Calculated properties

crystal  symmetry  case  functional  result  measured
Nb₄Mo₈IrRh₃  Cm  -1.5% biaxial strain in the (001) plane  hybrid DFT (HSE06)  density of states N(E) averaged over approximately EF ± 0.4 eV 0.761 states/eV per atom; elastic strain energy 12.95 meV atom⁻¹; mean in-plane normal stress in the tension-positive convention -8.696 GPa  -
LaGa2  Fd-3m  -  hybrid DFT (HSE06)  calculated bandgap 0.00 eV  LaGa2 (P6/mmm): band gap = 0 eV (a metal, no gap)